Computed values

Crystal  Symmetry  Functional  DOS near E_F (about ±0.4 eV) [states/eV per atom]  Maximum spin magnetic moment on a single atom [μ_B]
CrRh₂Pb  I4/mmm, tetragonal  rSCAN  0.511  3.019